Q: What does HSE06 on r2SCAN geometries give for a Ga atom (with a share of the trapped electrons; neighbours O at 1.85, 1.95 and 1.95 Å; nearest metal Ga at 2.46 Å; 6.24 Å from the defect) at interstitial H (charge -1; as a hydroxyl; nearest metals In at 2.7 Å, In at 2.9 Å, Ga at 3.1 Å, Ga at 3.2 Å and In at 3.2 Å) in amorphous In-Ga-Zn oxide (In:Ga:Zn = 1:2:1) (remark: such values missed their lab check; a learned potential made the glass; metals trap two of the electrons, and in HSE06 such forms are almost never as stable as charge +1; includes a lasting rearrangement of the glass)?
A: The gallium-71 quadrupolar coupling C_Q is -26.0 MHz and the EFG asymmetry parameter η is 0.78.

Task: estimate the LAK on r2SCAN geometries result for an In atom (bonded to 6 O; 3.21 Å from the defect) at an O vacancy with one H 2.4 Å away (charge -1; as H on metal; the missing O was bonded to 1 In and 3 Zn; the metals nearest to the vacant site are In at 1.7 Å, Zn at 1.8 Å, Zn at 2.0 Å, Zn at 2.3 Å and In at 3.3 Å) in non-crystalline In-Zn oxide of metal composition In:Zn = 1:3 (remark: such values missed their lab check, which had only other elements; a learned potential made the glass; it may ionize in a larger cell; metals trap two of the electrons, and in HSE06 such forms are almost never as stable as charge +1).
Answer: ¹¹⁵In NMR quadrupolar coupling parameter C_Q -195 MHz

Q: What does transition-state theory with Eckart tunneling on CCSD(T)//ωB97X-D3(BJ) give for the metathesis reaction SiHCl2CH3 + Al(CH3)3 → SiHCl(CH3)2 + Al(CH3)2Cl in the gas phase (remark: not checked against measurements)?
A: The log10 k at 100 °C (high-pressure limit, k in cm³ molecule⁻¹ s⁻¹) is -27.0, the log10 k at 200 °C (high-pressure limit, k in cm³ molecule⁻¹ s⁻¹) is -24.6, the log10 k at 300 °C (high-pressure limit, k in cm³ molecule⁻¹ s⁻¹) is -23.0 and the log10 k at 400 °C (high-pressure limit, k in cm³ molecule⁻¹ s⁻¹) is -21.8.

Q: What does GGA-PBEsol give for the band of the symmetric N-C stretch of CH3 bonded to N (mixed with the motion of the slab's own bonds; 4 modes per cell) at the reacting site after the step C-H* + Hf(NMe2)4 → C-Hf(NMe2)3* + HNMe2 on diamond(111) with each topmost C atom bonded to one H atom (0.9 nm² cell) (remark: the product may have lower forms)?
A: The average bond length for the stretching mode is 1.444 Å.

Task: estimate the r2SCAN+rVV10//rev-vdW-DF2 result for Co/Si-terminated CoSi2(110) with adsorbed SiH3CH3 (remark: the same calculation in rev-vdW-DF2 missed its lab check on binding energies; some starts fell apart, so it may be short-lived).
Answer: Gibbs free energy change on adsorption (harmonic) at 200 °C and 10 Pa 0.67 eV, Gibbs free energy change on adsorption (harmonic) at 300 °C and 10 Pa 0.87 eV and Gibbs free energy change on adsorption (harmonic) at 400 °C and 10 Pa 1.07 eV

Task: estimate the HISS result for C substituting for O near the a-HfO2/a-InGaZn4O7 interface (0.2 Å into the amorphous HfO2 from interface 1) (remark: one site in one model; shallow levels aren't counted; includes a wider rearrangement of the stack; its depth differs with its charge).
Answer: stable charge state q at E_F = E_V (amorphous InGaZn4O7) 6 e and q at E_F = E_CBM of amorphous InGaZn4O7 4 e

Q: What does r²SCAN give for Si substituting for Ru at the Σ7 (321)[-111] symmetric tilt grain boundary in CsCl-type RuAl (one solute atom per 1.00 nm²) (remark: not checked against measurements)?
A: The min E_seg vs. substitutional solute in bulk RuAl (E_seg < 0: segregation favored) is -1.05 eV.

Task: estimate the r2SCAN+rVV10 result for SiHCl3 adsorbed on the clean MgO(100) surface (coverage 0.71 per nm², intact) (remark: a bond of the surface opens).
Answer: adsorption-induced deformation energy of the surface 1.53 eV, energy cost of distorting the adsorbate from its free geometry to its adsorbed geometry 3.53 eV, E_int between the deformed adsorbate and surface -6.55 eV, nonlocal dispersion contribution to the adsorption energy -0.36 eV, zero-point vibrational energy difference upon adsorption 0.03 eV and highest normal-mode wavenumber of the adsorbate in the harmonic approximation 2239 1/cm

Q: What does rev-vdW-DF2 give for RhCl(CO)2/RhSi(011) (MnP-type, b < a < c setting, Si-terminated) with 7.6 I/nm² preadsorbed (1.58 nm² cell)?
A: The Bader charge on the adsorbate (net) is -0.18 e, the ΔΦ_ads is 0.28 eV and the upper end of the adsorbate's harmonic vibrational spectrum is 2059 1/cm.

Q: What does RPBE on r2SCAN geometries give for Ta_Al in Al3 Nb1 in I4/mmm (the lowest of the inequivalent sites, rich limits set by the pure elements or spontaneous vacancies, ignoring other compounds) (remark: not checked against measurements)?
A: The solution energy of Ta under Nb-rich conditions, relative to bulk Ta is 0.74 eV and the solution energy of Ta under Al-rich conditions, relative to bulk Ta is 1.30 eV.

Task: estimate the PBEsol on HSE06 geometries result for the V_O–Ca_Ga complex in monoclinic Ga2O3 (charge 0, spin 1/2, on the O site with 3 Ga at a mean 1.91 Å and the Ga site with 6 O at a mean 2.00 Å, about C1 symmetry, nucleus: O with 3 Ga at 1.83 to 1.96 Å, 3.26 Å from the atom with the most spin) (remark: this charge is never the stable one).
Answer: ¹⁷O A_iso -15.5 MHz, ¹⁷O anisotropic hfi parameter (A∥ − a)/2 -1.85 MHz, nuclear quadrupole coupling constant of ¹⁷O 4.73 MHz and N↑ − N↓ in the atom's Voronoi cell 0.023 electrons

Q: What does r2SCAN on HSE06 geometries give for the Sn_Hf–F_O complex in baddeleyite-type HfO2 (charge 0, spin 1/2, on the O site with 3 Hf at a mean 2.08 Å, about C1 symmetry, nucleus: Hf with 7 O at 2.01 to 2.29 Å, 3.84 Å from the atom with the most spin) (remark: this charge is never the stable one; the isotropic part lacks core polarization)?
A: The ¹⁷⁷Hf isotropic hyperfine parameter a_iso is 6.67 MHz and the ¹⁷⁷Hf anisotropic hyperfine parameter b (A∥ = a + 2b) is 0.50 MHz.

Task: estimate the r2SCAN+rVV10 on rev-vdW-DF2 geometries result for an ordered monolayer of the thiol C4H10S (R-SH → RS* + ½ H2, R = butyl) on clean (001) surface of tetragonal, β-Mo2N-structured W2N (5.46 molecules per nm², 1 per cell) (remark: not checked against measurements).
Answer: WF of the uncoated surface 3.92 eV

Task: estimate the LAK ΔSCF on r2SCAN geometries result for a Ga atom (neighbours O at 1.82, 1.83, 1.87 and 1.89 Å; nearest metal Zn at 2.63 Å) in amorphous Ga-Zn oxide (Ga:Zn = 1:5) (defect-free, quenched sample 5) (remark: not checked against measurements; a learned potential made the glass).
Answer: Ga 2p XPS binding energy shift vs. the mean over Ga atoms in the defect-free film 0.04 eV

Task: estimate the DD-PBE0 on HSE06 geometries result for Au_Ge in Ge (at the measured lattice, charge -2, spin 1/2, about Cs symmetry, nucleus: Ge with 4 Ge at 2.45 to 2.46 Å, 6.03 Å from the atom with the most spin, mean of 2 alike) (remark: sensitive to the k-mesh).
Answer: N↑ − N↓ in the atom's Voronoi cell 0.035 electrons

Task: estimate the DD-r2SCAN result for the Be_i–Fe_Ga complex in Ga1 N1 (in its lowest form at each charge) (remark: not checked against measurements).
Answer: charge-state transition level (2+/+) referenced to the VBM 1.51 eV, pressure coefficient of the (+2/+1) transition level relative to the valence band maximum -4 meV/GPa and ∂(E_CBM − ε(+2/+1))/∂P 42 meV/GPa

Task: estimate the LAK ΔSCF on r2SCAN geometries result for a W atom (bonded to 2 Al at 2.56 to 2.61 Å and 10 W at 2.64 to 3.25 Å; in the electrode's outer plane) in a stack of pair of W(110) electrodes separated by amorphous Al2O3 (remark: atoms' shifts narrowly missed their lab check; one small model of the interface; the stack has a lower, rebuilt form).
Answer: W 4f7/2 BE (vs. E_F, calibrated to one measured line) 30.52 eV and W 4f core-level shift relative to the mean binding energy inside the electrode -0.66 eV

Q: What does transition-state theory on r2SCAN+rVV10 with RPBE's prefactor give for a lone Cr adatom at a square-microfaceted A step on Co(0001) (remark: this method missed its lab check on barriers; functionals disagree on its spin)?
A: The adatom jump rate per path on the terrace at 25 °C is 5.2e+10 s⁻¹.

Task: estimate the rev-vdW-DF2 result for PtSSe (S-Pt-Se upward) on ZrS2, AbC BaC stacked heterobilayer (sites lettered from the bottom, anions in capitals, strained to a common lattice) (remark: not checked against measurements; sensitive to the choice of valence shells).
Answer: ΔE vs. AbC AcB stacking 8.42 meV per unit cell and van der Waals gap (distance between facing atomic planes) 2.903 Å

Task: estimate the r2SCAN-D4/SMD//B3LYP-D4 result for the aqueous cleavage of the Si-O bond of Si(OH)2F-OSi(OH)3 (a cluster model of SiO2) by HF (1 further explicit water, etchant at 1 mol/L, an alternative to the lowest path found, associative path) (remark: this method missed its lab check).
Answer: Gibbs free energy of activation ΔG‡ at 25 °C for the greatest climb from the reactants or any previously reached minimum 48.0 kJ mol⁻¹

Q: What does RPBE give for a 4-atom Bi cluster on Mo(110), with half a layer of O in threefold hollows (2×1) (unreacted with the surface) (remark: the same calculation in r2SCAN+rVV10 missed its lab check; a larger cell may hold a lower, longer shape; the flat form isn't level)?
A: The heaped or upright form energy, taken relative to the flat-lying form is 0.29 eV.

Q: What does HSE06 on r2SCAN geometries give for an O atom (bonded to 3 In and 1 Ga; to 2 In and 2 Ga without the defect; 2.39 Å from the defect) at an O vacancy with one H 2.9 Å away (charge -1; as H on metal; the missing O was bonded to 2 In and 2 Ga; the metals nearest to the vacant site are Zn at 0.9 Å, In at 2.2 Å, In at 2.4 Å, Ga at 2.6 Å and Zn at 3.4 Å) in a-InGaZnO (In:Ga:Zn = 2:3:1) (remark: such values missed their lab check; a learned potential made the glass; metals trap two of the electrons, and in HSE06 such forms are almost never as stable as charge +1)?
A: The NQCC C_Q for ¹⁷O is -1.94 MHz.

Task: estimate the GGA-PBEsol result for the band of the Hf-N stretch of NH2 bonded to Hf (one mode per cell) at the reacting site before the step N-Hf(NH2)(NEtMe)2* + NH3 → N-Hf(NH2)2(NEtMe)* + HNEtMe (earlier: Hf(NEtMe)4 binds at N-H and loses NEtMe as HNEtMe, then NH3 replaces the grafted group's NEtMe with NH2, releasing HNEtMe) on β-Si3N4(0001) with 6.0 NH2 and 6.0 NH per nm² (1.5 nm² cell) (remark: such values missed their lab check in r2SCAN+rVV10; less sure, as it couples to atoms that were held).
Answer: harmonic wavenumber 520 1/cm

Task: estimate the HSE result for the H_i–N_As complex in As1 Ga1 (charge 0, spin 1/2, about C3v symmetry, nucleus: As with 4 Ga at 2.45 to 2.46 Å, 10.3 Å from the atom with the most spin, mean of 3 alike).
Answer: C_Q(⁷⁵As) 1.74 MHz, EFG asymmetry parameter η 0.37 and N↑ − N↓ in the atom's Voronoi cell 0.002 electrons